Calculated properties

With MACE-MPA-0 (machine-learned potential), we obtain for a neutral Zn vacancy (next to 4 Se) in MgZn3SSe3 (P3m1) (32-atom cell, from the pure elements) an energy of formation of 2.90 eV.

With WC, we obtain for a neutral Zn vacancy in CaZn2P2 (P-3m1) (30-atom cell, from the pure elements) (remark: doubtful: it includes the strain energy of another functional's geometry) an energy of formation of 2.22 eV.

Calculations on a neutral As vacancy in Sc4SiAsS2 (P2/m) (supercell size: 32 atoms, reference: pure elements) with DFT-LDA (remark: doubtful: it includes the strain energy of another functional's geometry) yield an energy of formation of 3.58 eV.

With r2SCAN+SOC, we obtain for a neutral In vacancy (site 2 of 4) in In7AsSb6 (I-4m2) (supercell size: 28 atoms, reference: pure elements) (remark: doubtful: it includes the strain energy of another functional's geometry) an energy of formation of 2.88 eV.

With vdW-DF-C09, we obtain for a neutral Fe self-interstitial in La2Fe2GeSi (P4mm) (supercell size: 24 atoms, reference: pure elements) (remark: doubtful: it includes the strain energy of another functional's geometry) an energy of formation of 1.71 eV.

With hybrid DFT (HSE06), we obtain for a neutral Ru vacancy (8-fold site) in intermetallic TiTaRu2 (Cmmm) (supercell size: 24 atoms, reference: pure elements) (remark: doubtful: it includes the strain energy of another functional's geometry) an energy of formation of 1.99 eV.

With DFT (PBEsol), we obtain for a neutral Mg-on-S antisite in NaMgSO4F (C2/c) (32-atom cell, from the pure elements) an energy of formation of 6.55 eV.

Calculations on a neutral Mg vacancy (site 2 of 2) in Mg3GeSi4N8 (C2) (32-atom cell, from the pure elements) with hybrid DFT (HSE06) yield an energy of formation of 1.63 eV.

Calculations on neutral N in an interstitial position in intermetallic Zr3Rh2AuAl3 (P-62m) (supercell size: 27 atoms, reference: pure elements) with r2SCAN+SOC (remark: doubtful: it includes the strain energy of another functional's geometry) yield an energy of formation of -0.91 eV.

With hybrid DFT (HSE06), we obtain for a neutral Pd vacancy in PdCuTe4 (palladium copper telluride) (P2/m) (supercell size: 24 atoms, reference: pure elements) (remark: doubtful: it includes the strain energy of another functional's geometry) an energy of formation of 2.09 eV.

With hybrid DFT (HSE06), we obtain for a neutral Si vacancy in Ti3Ta3C4Si2 (P-3m1) (48-atom cell, from the pure elements) (remark: doubtful: it includes the strain energy of another functional's geometry) an energy of formation of 1.94 eV.

With DFT (PBEsol), we obtain for a neutral Sn self-interstitial in SnSi5 (tin silicide) (Cmc21) (supercell size: 36 atoms, chemical potential limit: Sn-rich) an energy of formation of 0.94 eV.

With r2SCAN+rVV10, we obtain for a neutral Ir vacancy in intermetallic Fe3Ir (R-3m) (supercell size: 32 atoms, chemical potential limit: Fe-rich) an energy of formation of 2.07 eV.

With hybrid DFT (HSE06), we obtain for a neutral Te vacancy (7-fold site) in Na2PtTe2 (Cmc21) (30-atom cell, from the pure elements) (remark: doubtful: it includes the strain energy of another functional's geometry) an energy of formation of 2.72 eV.

With DFT (PBEsol), we obtain for a neutral Hf self-interstitial in HfTiN (hafnium titanium nitride) (C2/m) (supercell size: 36 atoms, reference: pure elements) (remark: doubtful: the cell, or its vacuum, may be too small for this result) an energy of formation of 7.97 eV.

With DFT (PBEsol), we obtain for a neutral Li interstitial in KInO2 (R-3m) (28-atom cell, from the pure elements) an energy of formation of 1.08 eV.